Calculated properties

HSE06 run on zincblende gallium phosphide (F-43m), Ru on the Ga site (Ru_Ga), charge -1, spin 1, about C3v symmetry, nucleus: P with 1 Ru at 2.27 Å and 3 Ga at 2.36 to 2.37 Å, 2.27 Å from the atom with the most spin (remark: the ground state is unsure; the isotropic part lacks core polarization) finished: principal ³¹P hyperfine value (smallest in size) = -35.7 MHz, principal ³¹P hyperfine value (middle in size) = -35.7 MHz, principal ³¹P hyperfine value (largest in size) = -47.5 MHz
HSE06 run on zincblende indium phosphide, Mg–vacancy defect pair (Mg_In–V_P), charge +1, spin 1/2, about C3v symmetry, nucleus: P with 4 In at 2.52 to 2.59 Å, 2.52 Å from the atom with the most spin, mean of 6 alike (remark: this charge is never the stable one; the isotropic part lacks core polarization) finished: principal ³¹P hyperfine value (smallest in size) = 6.43 MHz, principal ³¹P hyperfine value (middle in size) = 7.65 MHz, principal ³¹P hyperfine value (largest in size) = 22.6 MHz